Calculated properties

Within r2SCAN+U, KSrMnO4 [P212121] is found to have an absolute value of the nuclear quadrupole coupling constant of strontium of 33.7 MHz, a Sr NQR frequency ν_NQR (highest line) of 5.31 MHz, a V_zz(Mn) of 1.29 ×10²¹ V/m², a η_Q(Mn) of 0.46, an absolute value of the nuclear quadrupole coupling constant of manganese of 10.3 MHz and a Mn NQR frequency ν_NQR (highest line) of 2.97 MHz.

TlYGeCl6 [P312] was studied in r2SCAN+rVV10, where its absolute value of the nuclear quadrupole coupling constant of germanium equals 0.273 MHz, its Ge NQR frequency ν_NQR (highest line) equals 0.045 MHz, its V_zz(Cl) equals -5.56 ×10²¹ V/m², its η_Q(Cl) equals 0.82, its absolute value of the nuclear quadrupole coupling constant of chlorine equals 11.0 MHz and its Cl NQR frequency ν_NQR (highest line) equals 6.08 MHz.

BaCsPO4 [P2_1/m] was studied in r2SCAN, where its absolute value of the nuclear quadrupole coupling constant of barium equals 27.1 MHz, its Ba NQR frequency ν_NQR (highest line) equals 13.6 MHz, its V_zz(P) equals -0.89 ×10²¹ V/m² and its η_Q(P) equals 0.75.

LiZn(SO4)F [Pnma] was studied in r2SCAN, where its absolute value of the nuclear quadrupole coupling constant of zinc equals 10.8 MHz, its Zn NQR frequency ν_NQR (highest line) equals 2.90 MHz, its V_zz(S) equals -0.63 ×10²¹ V/m², its η_Q(S) equals 0.63, its absolute value of the nuclear quadrupole coupling constant of sulfur equals 1.06 MHz and its S NQR frequency ν_NQR (highest line) equals 0.563 MHz.

Within r2SCAN, GaCo2La5 [I4/mcm] is found to have an absolute value of the nuclear quadrupole coupling constant of gallium of 5.68 MHz and a Ga NQR frequency ν_NQR (highest line) of 2.84 MHz.

NiCuIO6 [P4_2nm] was studied in r2SCAN, where its absolute value of the nuclear quadrupole coupling constant of nickel equals 2.44 MHz, its Ni NQR frequency ν_NQR (highest line) equals 1.25 MHz, its V_zz(I) equals -2.73 ×10²¹ V/m², its η_Q(I) equals 0.13, its absolute value of the nuclear quadrupole coupling constant of iodine equals 45.4 MHz and its I NQR frequency ν_NQR (highest line) equals 13.6 MHz.

Within r2SCAN, In3ZnBa [I-4m2] is found to have an absolute value of the nuclear quadrupole coupling constant of zinc of 10.6 MHz and a Zn NQR frequency ν_NQR (highest line) of 3.18 MHz.

Co15Cr2Sc2 [R-3m] was studied in r2SCAN, where its absolute value of the nuclear quadrupole coupling constant of chromium equals 17.0 MHz and its Cr NQR frequency ν_NQR (highest line) equals 8.50 MHz.